At the EV93 level, a two-dimensional (2D) nanosheet of SnGeS2Se2 (space group P2_1/m) (4 layers) shows a theoretical Eg (direct) of 0.765 eV.
According to PBEsol, Ga substituting for Al in WFe2Al (space group P4/mmm) (1 in 8) has a D(E) averaged from about 0.4 eV below to about 0.4 eV above EF of 0.889 states/eV per atom, a DOS spin polarization near EF of 33.48 %, a total magnetic moment per cell of 6.659 μB and a maximum site-projected spin moment of 0.439 μB.
According to PBEsol, MgPt2Si2 (010) (space group C2/m) (10.3 Å film) has a D(E) averaged from about 0.2 eV below to about 0.2 eV above EF of 0.375 states/eV per atom.
According to LDA, a (11-20) surface slab of Y2CuAs2 (about 8 Å thick (on the ordered crystal's own axes), with Ag for the outermost Cu) has an electron work function of 3.73 eV.
According to HSE06, Sc2Mn2Ga2C (space group C2/m) (remark: doubtful: it includes the strain energy of another functional's geometry) has an E_f of 0.03 eV atom⁻¹.
At the PBEsol level, RbZnP (11-20) (space group P-6m2) (6.1 Å film) shows a theoretical Eg (direct) of 1.153 eV.
According to PBEsol, half-Heusler ZrRuSb (110) (11.1 Å film) has a D(E) averaged from about 0.2 eV below to about 0.2 eV above EF of 0.998 states/eV per atom.
At the vdW-DF-cx level, TiAg4 (100) (space group I4/m) (16.1 Å film) (remark: doubtful: it includes the strain energy of another functional's geometry) shows an E_surf of 2.00 J/m2.
At the r2SCAN-L level, Pd8AuIn2 (space group C2/m) (remark: doubtful: it includes the strain energy of another functional's geometry) shows an E_f of -0.33 eV atom⁻¹.
According to PET-OMat-S (machine-learned potential), a neutral vacancy on the aluminum sublattice in IrCuAl2 (space group Fm-3m) (32-atom cell, from the pure elements) has a ΔEf of 1.65 eV.
At the r2SCAN level, neutral antisite scandium on the nickel sublattice in Sc3NiCu2 (space group Cmmm) (24-atom cell, from the pure elements) shows a ΔEf of 2.16 eV.
According to v2-sregTM, a lutetium-for-zirconium substitution in rock-salt ZrN (space group Fm-3m) (1 in 27) has a D(E) averaged from about 0.4 eV below to about 0.4 eV above EF of 0.312 states/eV per atom.